Nb2Al [I4/mmm] / RPA@r2SCAN / ΔE_f -0.19 eV atom⁻¹
gallium(III) phosphide [P42/mnm] / DFT (PBEsol) / ΔE_f -0.32 eV atom⁻¹ [observed: GaP (F-43m): formation enthalpy -24 kcal/mol (298 K)]
SrPdP [I41md] / MS2 / ΔE_f -0.93 eV atom⁻¹
Zr8As3P [I4mm] / DFT (PBEsol) / ΔE_f -0.99 eV atom⁻¹
Pd6In3Hf2Ga [Cmmm] / r2SCAN meta-GGA / ΔE_f -0.66 eV atom⁻¹
V2PdN [P63/mmc] / vdW-DF-cx (remark: doubtful: it includes the strain energy of another functional's geometry) / ΔE_f -0.95 eV atom⁻¹
Pb4MgSe2Te3 [R3m] / r2SCAN meta-GGA / ΔE_f -0.67 eV atom⁻¹
W4AuSnC2 [P-6m2] / r2SCAN meta-GGA / ΔE_f 0.27 eV atom⁻¹
Hf2ZrTa3Ti6 [Cmmm] / optB88-vdW (remark: doubtful: it includes the strain energy of another functional's geometry) / ΔE_f 0.07 eV atom⁻¹
Rb2TaF4 [Fmmm] / r2SCAN meta-GGA / ΔE_f -2.27 eV atom⁻¹
K2InCl5 [C2] / mBEEF / ΔE_f -1.81 eV atom⁻¹
La2CuZn [Pmm2] / PET-OMat-S (machine-learned potential) / ΔE_f -0.22 eV atom⁻¹
Zn4Al3GaP4O4 [P1] / r2SCAN meta-GGA / ΔE_f -1.16 eV atom⁻¹
PdRu7Si4 [I-42m] / PET-OMat-S (machine-learned potential) / ΔE_f -0.18 eV atom⁻¹
KGaTe2 [I4/mcm] / BEEF-vdW / ΔE_f -0.73 eV atom⁻¹
Be3CdSeTe3 [R3m] / DFT (PBEsol) / ΔE_f -0.36 eV atom⁻¹
Ag5Se [P-62m] / HSE06 hybrid DFT (remark: doubtful: it includes the strain energy of another functional's geometry) / ΔE_f 0.01 eV atom⁻¹
ZrPd2 [I4/mmm] / DFT (PBEsol) / ΔE_f -0.77 eV atom⁻¹
TaMoAu2 [Pmmm] / DFT-LDA (remark: doubtful: it includes the strain energy of another functional's geometry) / ΔE_f 0.07 eV atom⁻¹
MnAlSi [I4/mmm] / PET-OMat-S (machine-learned potential) / ΔE_f -0.31 eV atom⁻¹
In4GeSb2Se [I-42m] / PET-MAD-S 1.6+D3(BJ) (machine-learned potential) / ΔE_f -0.23 eV atom⁻¹
ScAlSn [I4/mmm] / HSE06 hybrid DFT (remark: doubtful: it includes the strain energy of another functional's geometry) / ΔE_f -0.48 eV atom⁻¹
mercury gallium selenide [P-42m] / HSE06 hybrid DFT / ΔE_f -0.60 eV atom⁻¹
ZnCdSn2O6 [R3] / r2SCAN+D3(BJ) / ΔE_f -1.71 eV atom⁻¹
IrIn2 [I4/mcm] / DFT (PBEsol) / ΔE_f -0.15 eV atom⁻¹
Fr2CsAgF6 [Fm-3m] / LAK (remark: doubtful: it includes the strain energy of another functional's geometry) / ΔE_f -2.33 eV atom⁻¹
In2AlGaSbAs3 [Cm] / rSCAN (remark: doubtful: it includes the strain energy of another functional's geometry) / ΔE_f -0.39 eV atom⁻¹
Sr2RuGaO6 [Fm-3m] / SCAN+rVV10 (remark: not the ground state) / ΔE_f -2.39 eV atom⁻¹
Al2GaB6 [R-3m] / DFT (PBEsol) / ΔE_f 0.08 eV atom⁻¹
MgHgZnSSe2 [Cc] / PET-OMat-S+D3(BJ) (machine-learned potential) / ΔE_f -0.72 eV atom⁻¹
SrAg2S2 [P-3m1] / DFT (PBEsol) / ΔE_f -0.91 eV atom⁻¹
RuAsTe [P21/c] / r2SCAN meta-GGA / ΔE_f -0.48 eV atom⁻¹